RbHgBr3(0 0 1) surface (space group C2/m), 20.4 Å film
functional: HSE06
calculated smallest direct gap: 3.530 eV

Bi2Se3 (space group P21/m), (100) surface, 7.2 Å film
functional: HSEsol
calculated smallest direct gap: 1.666 eV
experiment: bulk Bi2Se3 (tetradymite, R-3m): band gap 0.27 eV (298 K)

KScO2 (space group P63/mmc)
functional: HSE12
calculated smallest direct gap: 6.578 eV

RbAuCdS2(0 0 1) surface (space group Pcca), 13.9 Å film
functional: r2SCAN
calculated smallest direct gap: 0.570 eV

Fr2AgAuCl6(1 0 0) surface (space group I4/mmm), 7.2 Å film
functional: r2SCAN
calculated smallest direct gap: 1.552 eV

SbS2 (space group C2/m), 2D sheet, 2 layers
functional: r2SCAN+D3(BJ)
calculated smallest direct gap: 1.479 eV

In5P4Sb (space group Imm2), (010) surface, 10.6 Å film
functional: sX-LDA
calculated smallest direct gap: 0.647 eV

Sc2CoAs (space group Amm2), (110) surface, 7.8 Å film
functional: HSE06
calculated smallest direct gap: 0.303 eV